Calculated properties

Formula; Space group; Theory; Remark; Result
IrPt4Pd3; C2/m; GGA-PBEsol; -; electronic density of states near the Fermi level (within about 0.4 eV) 1.450 states/eV per atom
LaFe5Al7; C2; PBEsol+DMFT; -; "long-time d-shell moment in the paramagnet (maximum over sites) 1.578 μ_B; maximum instantaneous local moment of a d shell 2.214 μ_B"
hexagonal Ba6Zn6Ge3SnSi2; No. 189; SOGGA; doubtful: it includes the strain energy of another functional's geometry; ΔE_mix vs. P-6m2 Ba2Zn2GeSn and P-6m2 Ba2Zn2GeSi -2.215 meV atom⁻¹
Fe2Co2SiGe; Pmn21; r²SCAN; -; mean atomic volume 11.6 Å³ per atom